r²SCAN shifted to the HSE06 gap + SOC predicts that CsK₂Au₃Bi₂ in No. 166 has a refractive index at 589 nm (across c) of 4.26 and a refractive index at 589 nm (along c) of 3.98.

r²SCAN+rVV10 shifted to the HSE06 gap predicts that BaCaAsF in No. 129 has a refractive index at 589 nm (across c) of 2.60 and a refractive index at 589 nm (along c) of 2.68.

r²SCAN+U shifted to the HSE06 gap gives PbNiCr₂O₈ in No. 164 a refractive index at 589 nm (across c) of 2.37 and a refractive index at 589 nm (along c) of 2.26.

r²SCAN shifted to the HSE06 gap predicts that Pr₂WN₄ in No. 70 has a refractive index at 589 nm (along a) of 2.70, a refractive index at 589 nm (along b) of 2.78 and a refractive index at 589 nm (along c) of 2.66.

r²SCAN shifted to the HSE06 gap + SOC gives AgBi5Nb4O18 in Cm a refractive index at 589 nm (along b) of 2.41, a refractive index at 589 nm (nearly perpendicular to the ab plane) of 2.43 and a refractive index at 589 nm (at 9° from a) of 2.46.

r²SCAN shifted to the HSE06 gap predicts that Rb₂SiTe₃O₁₂ in No. 166 has a refractive index at 589 nm (across c) of 1.85 and a refractive index at 589 nm (along c) of 1.92.

r²SCAN+rVV10 shifted to the HSE06 gap gives BaIn2P2 in P2/m a refractive index at 589 nm (along b) of 3.86, a refractive index at 589 nm (at 47° from a) of 3.94 and a refractive index at 589 nm (at 41° from c) of 4.11.

r²SCAN shifted to the HSE06 gap gives Cs₂Sr(N₃)₄ in No. 63 a refractive index at 589 nm (along a) of 2.11, a refractive index at 589 nm (along b) of 1.68 and a refractive index at 589 nm (along c) of 1.67.

r²SCAN shifted to the HSE06 gap gives Na₂GeSiS₄ in No. 31 a refractive index at 589 nm (along a) of 2.80, a refractive index at 589 nm (along b) of 2.21 and a refractive index at 589 nm (along c) of 2.31.

r²SCAN+rVV10 shifted to the HSE06 gap predicts that C₁₆H₁₇NO₃S₂ in No. 2 has a refractive index at 589 nm (at 55° from b) of 1.72, a refractive index at 589 nm (at 26° from c) of 1.87 and a refractive index at 589 nm (at 25° from a) of 2.16.

r²SCAN+U shifted to the HSE06 gap gives CeCmV₂O₈ in No. 119 a refractive index at 589 nm (across c) of 2.05 and a refractive index at 589 nm (along c) of 2.24.

r²SCAN+rVV10 shifted to the HSE06 gap predicts that K2NaSbSe4 in I-42m has a refractive index at 589 nm (across c) of 2.42 and a refractive index at 589 nm (along c) of 2.52.

r²SCAN+rVV10 shifted to the HSE06 gap gives Pb₂Cu(OH)₄Cl₂ in No. 99 a refractive index at 589 nm (across c) of 1.92 and a refractive index at 589 nm (along c) of 1.84. Experiment gives it a refractive index of 1.98 (diaboleite, at 589 nm, in the basal plane) and a refractive index of 1.85 (diaboleite, at 589 nm, along c).

r²SCAN shifted to the HSE06 gap predicts that Na₃Zn₂AuO₆ in No. 12 has a refractive index at 589 nm (perpendicular to the ab plane) of 2.10, a refractive index at 589 nm (along a) of 2.35 and a refractive index at 589 nm (along b) of 2.36.

r²SCAN+U shifted to the HSE06 gap predicts that Na₂YMnO₄ in No. 15 has a refractive index at 589 nm (perpendicular to the ab plane) of 1.81, a refractive index at 589 nm (along b) of 1.96 and a refractive index at 589 nm (along a) of 2.01.

r²SCAN+rVV10 shifted to the HSE06 gap predicts that Cs₂H₂Po in No. 15 has a refractive index at 589 nm (at 23° from c) of 2.11, a refractive index at 589 nm (along b) of 2.14 and a refractive index at 589 nm (at 44° from a) of 2.15.

r²SCAN shifted to the HSE06 gap predicts that Gd(OH)₂Cl in No. 11 has a refractive index at 589 nm (nearly perpendicular to the bc plane) of 1.79, a refractive index at 589 nm (along b) of 1.83 and a refractive index at 589 nm (at 5° from c) of 1.83.

r²SCAN+rVV10 shifted to the HSE06 gap gives Na3Cr2SbTe6 in C2/m a refractive index at 589 nm (at 6° from c) of 3.69, a refractive index at 589 nm (nearly perpendicular to the bc plane) of 4.08 and a refractive index at 589 nm (along b) of 4.38.

r²SCAN shifted to the HSE06 gap gives LiMg₄Ru₂H₁₃ in No. 194 a refractive index at 589 nm (across c) of 2.14 and a refractive index at 589 nm (along c) of 2.08.

r²SCAN shifted to the HSE06 gap gives NaLuS2 in R-3m a refractive index at 589 nm (across c) of 2.36 and a refractive index at 589 nm (along c) of 2.22.

r²SCAN shifted to the HSE06 gap predicts that Li₆Hf₂O₇ in No. 15 has a refractive index at 589 nm (nearly perpendicular to the bc plane) of 1.82, a refractive index at 589 nm (along b) of 1.83 and a refractive index at 589 nm (at 4° from c) of 1.84.

r²SCAN shifted to the HSE06 gap predicts that Tl₂HfTe₃O₁₂ in No. 166 has a refractive index at 589 nm (across c) of 1.98 and a refractive index at 589 nm (along c) of 2.02.

r²SCAN shifted to the HSE06 gap gives Li₂HoBiS₄ in No. 10 a refractive index at 589 nm (at 10° from a) of 2.77, a refractive index at 589 nm (along b) of 2.93 and a refractive index at 589 nm (nearly perpendicular to the ab plane) of 2.94.

r²SCAN shifted to the HSE06 gap gives NaLa₂SbO₆ in No. 148 a refractive index at 589 nm (across c) of 1.99 and a refractive index at 589 nm (along c) of 1.94.